r2SCAN+rVV10 gives a C atom (in C8H10O2Ru; bonded to O and Ru, and to 3 Ru of the surface; one of 2 alike) of the adsorbed product of the step Ru(dmbd)(CO)3 → Ru(dmbd)(CO)2* + CO* (dmbd = 2,3-dimethylbutadiene) on Ru(0001), with a quarter layer of O in hcp hollows (2×2) (coverage 0.99 per nm²) (remark: the product may have lower forms) a bond length d(C-O) of 1.24 Å, a bond length d(C-Ru) of 1.96 Å, a shortest C–Ru bond length to the surface of 2.18 Å, a d_max(C–Ru_surf) of 2.26 Å and a height z (z = 0 at the top heavy atom of the adsorbate-free surface) of 0.5 Å.
r2SCAN+rVV10 predicts that a C atom (in C5HF6O2; bonded to O and 2 C; one of 2 alike) of reacted hexafluoroacetylacetone (enol) (split into C5HF6O2 (on Hf) and H (on O)) on bare (-111) surface of monoclinic HfO2 (coverage 0.76 per nm²) (remark: other products may be lower) has a bond length d(C-O) of 1.24 Å, a minimum bond distance r_min(C–C) of 1.41 Å, a longest C–C bond of 1.55 Å and a height z (z = 0 at the top heavy atom of the adsorbate-free surface) of 2.0 Å.